DFT results

r²SCAN+rVV10 gives the clean Cu(110) surface after uptake of 11.2 H atoms/nm² (in-plane supercell area: 0.72 nm2) (remark: from a provisional projection) a mean ICOHP of the intact back bonds to Cu before the modification (surface Cu bonded to 2 H of the added atoms) of -0.93 eV and a mean ICOHP of the intact back bonds to Cu after the modification (surface Cu bonded to 2 H of the added atoms) of -0.72 eV.